Computed values

bilayer of SnSSe (S-Sn-Se from the bottom) on SnSSe (Se-Sn-S from the bottom) sliding from AcB CaB to AcB AbC stacking, sites labeled bottom to top, uppercase for anions and lowercase for cations by r2SCAN+rVV10 (remark: not checked against measurements) => shear domain wall energy (Frenkel-Kontorova model) 0.765 eV/nm, Frenkel-Kontorova tensile soliton energy 1.249 eV/nm, tensile soliton width (Frenkel-Kontorova model) 5.91 nm
sliding vdW homobilayer of GaSe (0° twist, initial stacking AbbA BccB, final stacking AbbA CaaC), under 4 GPa of vertical compressive stress, atomic planes lettered upward, capitals mark anions by optB86b-vdW (remark: not checked against measurements; sensitive to the choice of valence shells) => shear domain wall energy (Frenkel-Kontorova model) 1.210 eV/nm, Frenkel-Kontorova tensile soliton energy 1.947 eV/nm, tensile soliton width (Frenkel-Kontorova model) 3.67 nm
a bilayer of α-In2Se3-type In2S3 (fourfold side down) on α-In2Se3-type In2S3 (fourfold side up) sliding from AcBbA BcCaB to AcBbA CaAbC stacking, at +2% biaxial strain, sites lettered from the bottom, anions in capitals by optB86b-vdW (remark: not checked against measurements; a layer's own planes slip at some shifts, so it may keep its form only by symmetry) => shear domain wall energy (Frenkel-Kontorova model) 0.689 eV/nm, Frenkel-Kontorova tensile soliton energy 1.248 eV/nm, tensile soliton width (Frenkel-Kontorova model) 5.61 nm
a bilayer of BiTeI (I-Bi-Te from the bottom) on BiTeI (Te-Bi-I from the bottom) sliding from AbC AcB to AbC BaC stacking, sites lettered from the bottom, anions in capitals by optB86b-vdW (remark: not checked against measurements; sensitive to the choice of valence shells) => shear domain wall energy (Frenkel-Kontorova model) 0.445 eV/nm, Frenkel-Kontorova tensile soliton energy 0.744 eV/nm, tensile soliton width (Frenkel-Kontorova model) 5.07 nm
bilayer of MoSSe (Se-Mo-S from the bottom) on MoSSe (S-Mo-Se from the bottom) sliding from AbA BcB to AbA CaC stacking, under 2 GPa of vertical compressive stress, atomic planes lettered upward, capitals mark anions by DFT-LDA (remark: not checked against measurements) => shear domain wall energy (Frenkel-Kontorova model) 1.349 eV/nm, Frenkel-Kontorova tensile soliton energy 2.156 eV/nm, tensile soliton width (Frenkel-Kontorova model) 4.42 nm
antiparallel-stacked MgCl2 bilayer (interlayer sliding, AbC AcB → AbC BaC), sites labeled bottom to top, uppercase for anions and lowercase for cations by optB86b-vdW (remark: not checked against measurements) => shear domain wall energy (Frenkel-Kontorova model) 0.414 eV/nm, Frenkel-Kontorova tensile soliton energy 0.667 eV/nm, tensile soliton width (Frenkel-Kontorova model) 5.74 nm